TiFe₄Zn (space group No. 216) by PBEsol+DMFT -> largest lasting magnetic moment of any d shell in the paramagnetic regime 0.922 μ_B, largest instantaneous d-shell moment m_inst 1.959 μ_B, quasiparticle mass enhancement 1/Z 2.293